compound & symmetry & system & functional & remark & calculated Eg [eV] & observed \\
\hline
orthorhombic TaTiO4 & Cmmm, orthorhombic & +1% (100) biaxial strain & DFT-PBEsol & - & 0.00 & - \\
cubic MoZnBa2O6 & Fm-3m, cubic & - & HSE06@PBE & - & 4.02 & - \\
CdHgS2 & P3m1 & +1% uniaxial strain along [0001] & DFT (r2SCAN) & - & 0.43 & - \\
rhombohedral BiSbTe3 & R3m, rhombohedral & +1.5% [11-20]/[1-100] shear strain & DFT (LDA) & doubtful: the gap is so narrow that the bands may be crossed or inverted & 0.04 & - \\
AgCu4CoSn2 & R3m & - & DFT-PBE & - & 0.00 & - \\
hexagonal BiCd3NAs2 & P-6m2, hexagonal & under an applied pressure of 3 GPa & DFT-PBE & - & 0.00 & - \\
hexagonal CaKCO3F & P-6m2, hexagonal & - & DFT (r2SCAN) & - & 4.97 & - \\
orthorhombic Ti2LaKO6 & Pmm2, orthorhombic & in the KLaHf2O6 lattice & DFT-PBE & - & 2.26 & - \\
orthorhombic PdPtFeCr & Pmm2, orthorhombic & - & rSCAN & - & 0.00 & - \\
MgCdZnO3 & P3m1 & -0.5% biaxial strain in the (0001) plane & DFT (r2SCAN) & - & 0.41 & - \\
Ta2GeTe & Imm2 & +3% biaxial strain in the (010) plane, other dimensions held & DFT-PBEsol & - & 0.00 & - \\
zinc-blende AlP & F-43m & - & PBE+D3(BJ) & - & 1.66 & band gap = 2.45 eV (300 K, indirect) \\
TaAlCo4 & F-43m & - & DFT-PBE & - & 0.00 & - \\
tetragonal Pd2LaSb2 & P4/nmm, tetragonal & +1.12% [110]/[001] shear strain & DFT-PBE & - & 0.00 & unstrained Pd2LaSb2 (CaBe2Ge2 type, P4/nmm): band gap = 0 eV (a metal, no gap) \\
monoclinic ZrSc2BaS4 & C2/m, monoclinic & -0.75% (001) biaxial strain & WC & - & 0.00 & - \\
WSTe & P-6m2 & +1.2% biaxial strain in the (0001) plane & DFT (LDA) & - & 0.00 & - \\